DFT results

Q: What does optB88-vdW give for tetragonal La2Y2O4I3Br (I4mm)?
A: The CBM effective mass is 1.07 mₑ.

Q: What does HISS give for tetragonal MnGe4Se5 (I4) (remark: not the ground state)?
A: The CBM effective mass is 0.25 mₑ.

Task: estimate the r²SCAN result for BeZnSn2As4 (I-42m).
Answer: CBM effective mass 0.13 mₑ

Task: estimate the r²SCAN result for rhombohedral CsBrF6 (R-3m) ([0001] axis strained uniaxially by +1.5%).
Answer: CBM effective mass 1.91 mₑ

Q: What does rev-vdW-DF2 give for monoclinic GeIBr (C2/m)?
A: The CBM effective mass is 0.32 mₑ.

Task: estimate the r²SCAN result for trigonal MgHg2Zn3Te6 (P3m1) (under biaxial strain of -1.2% in the (10-10) plane).
Answer: CBM effective mass 0.08 mₑ

Task: estimate the r²SCAN result for rhombohedral Ba2TlNbO6 (R-3).
Answer: CBM effective mass 0.35 mₑ

Task: estimate the r²SCAN result for rhombohedral ZnIn4P4Se (R3m).
Answer: CBM effective mass 0.09 mₑ